Computed values

At the LAK level, Sc2HfN3 (I4/mmm) shows a net magnetization of 0.0 μB/atom. At the DFT (r2SCAN) level, the (101) surface of MgCdAs4 (P2221) shows a specific surface energy of 0.6 J/m2.